First-principles data

[SG4] Ca2PtAs2, (001) film, about 10 Å thick (on the ordered crystal's own axes): near-Fermi-level density of states (DOS, window half-width ≈ 0.2 eV) = 0.577 states/eV per atom
[PBEsol] L12 Pt3Mn in Pm-3m, (311)-oriented surface, 7.0 Å thick film: near-Fermi-level density of states (DOS, window half-width ≈ 0.2 eV) = 1.029 states/eV per atom, spin polarization near EF = 13.01 %, largest local spin magnetic moment μ_spin = 4.052 μB
[r2SCAN] IrHf2 in I4/mmm, (100)-oriented surface, 6.5 Å thick film: near-Fermi-level density of states (DOS, window half-width ≈ 0.2 eV) = 0.987 states/eV per atom
[HSE06] MnPt6Ni5 in P2/m, (001) surface, 6.5 Å film: near-Fermi-level density of states (DOS, window half-width ≈ 0.2 eV) = 0.306 states/eV per atom, spin polarization near EF = -9.31 %, largest local spin magnetic moment μ_spin = 4.190 μB
[r2SCAN+D3(BJ)-ATM] Mg2PdSn2 in I41/amd, (001) surface, 4.9 Å film (remark: doubtful): near-Fermi-level density of states (DOS, window half-width ≈ 0.2 eV) = 0.511 states/eV per atom
[vdW-DF2] Ti2N in P-31m: near-Fermi-level density of states (DOS, window half-width ≈ 0.2 eV) = 0.882 states/eV per atom
[PBEsol] Y8Al in I4/mmm, (110) surface, 7.4 Å film: near-Fermi-level density of states (DOS, window half-width ≈ 0.2 eV) = 1.790 states/eV per atom
[PBEsol] Al2MoTi3 in P-3m1, (11-20)-oriented surface, 8.9 Å thick film: near-Fermi-level density of states (DOS, window half-width ≈ 0.2 eV) = 1.015 states/eV per atom
[BLYP] RhIrW2 in I4/mmm: near-Fermi-level density of states (DOS, window half-width ≈ 0.2 eV) = 0.467 states/eV per atom, Fermi velocity averaged over the Fermi surface = 7.374 10⁵ m/s
[PBEsol] ZnV2N in R-3m: near-Fermi-level density of states (DOS, window half-width ≈ 0.2 eV) = 0.594 states/eV per atom, Fermi velocity averaged over the Fermi surface = 3.158 10⁵ m/s, Voigt–Reuss–Hill shear modulus = 112.4 GPa, E_Hill = 280.0 GPa, elastic tensor component C11 = 371.5 GPa, elastic tensor component C12 = 69.05 GPa
[PBEsol] AlZr2Si2 in Immm, (100)-oriented surface, 7.7 Å thick film: near-Fermi-level density of states (DOS, window half-width ≈ 0.2 eV) = 0.565 states/eV per atom
[r2SCAN] Hf4GePN2 in P-6m2, (11-20)-oriented surface, 8.2 Å thick film: near-Fermi-level density of states (DOS, window half-width ≈ 0.2 eV) = 0.456 states/eV per atom
[SG4] YHfCu4 in P4/mmm, (101) surface, 9.3 Å film: near-Fermi-level density of states (DOS, window half-width ≈ 0.2 eV) = 0.766 states/eV per atom
[AM05] NiLa3 in Pnma, (100)-oriented surface, 10.5 Å thick film: near-Fermi-level density of states (DOS, window half-width ≈ 0.2 eV) = 1.348 states/eV per atom
[r2SCAN+SOC] Mo4BSi in P4/mcc, (101) surface, 3.7 Å film: near-Fermi-level density of states (DOS, window half-width ≈ 0.2 eV) = 0.554 states/eV per atom
[r2SCAN+D3(BJ)] SnCuAg2Se4 in I-4: near-Fermi-level density of states (DOS, window half-width ≈ 0.2 eV) = 0.630 states/eV per atom
[HSE06] Al2IrLa in R3m: near-Fermi-level density of states (DOS, window half-width ≈ 0.2 eV) = 0.581 states/eV per atom, Fermi velocity averaged over the Fermi surface = 4.502 10⁵ m/s
[r2SCAN] Al3PtCo2Zr3 in P-62m, (10-10)-oriented surface, 12.0 Å thick film: near-Fermi-level density of states (DOS, window half-width ≈ 0.2 eV) = 0.710 states/eV per atom
[LDA] Cu5Ni in C2/m: near-Fermi-level density of states (DOS, window half-width ≈ 0.2 eV) = 0.443 states/eV per atom
[HSEsol] FeCo3Pd2 in P-3m1, (10-10) surface, 6.8 Å film: near-Fermi-level density of states (DOS, window half-width ≈ 0.2 eV) = 0.297 states/eV per atom, spin polarization near EF = -32.89 %, largest local spin magnetic moment μ_spin = 3.218 μB
[r2SCAN] RhBa2 in P-3m1: near-Fermi-level density of states (DOS, window half-width ≈ 0.2 eV) = 0.679 states/eV per atom, Fermi velocity averaged over the Fermi surface = 4.358 10⁵ m/s
[PBEsol] BaPd2Ga in R-3m, (11-20) surface, 13.1 Å film: near-Fermi-level density of states (DOS, window half-width ≈ 0.2 eV) = 0.541 states/eV per atom
[PBEsol] Sc3O in R-3c, (10-10)-oriented surface, 4.8 Å thick film: near-Fermi-level density of states (DOS, window half-width ≈ 0.2 eV) = 1.379 states/eV per atom
[rVV10] UAsS in P4/nmm: near-Fermi-level density of states (DOS, window half-width ≈ 0.2 eV) = 1.507 states/eV per atom, spin polarization near EF = 83.69 %, largest local spin magnetic moment μ_spin = 2.207 μB; vs measured: ordered moment 1.14 μB (for U, neutron diffraction)